formula	space group	case	theory	electron affinity [eV]
K<sub>4</sub>ZnBi<sub>2</sub> intermetallic	C222<sub>1</sub>	(010) facet, terminated by half a layer of K, with K<sub>2</sub>Zn beneath, from the bulk band edges	r²SCAN+rVV10	1.59
Zn<sub>2</sub>Si<sub>2</sub>SbAs<sub>3</sub>	C2	(001) facet, terminated by half a layer of Sb, with Zn beneath, from the bulk band edges	DFT (r2SCAN)	3.64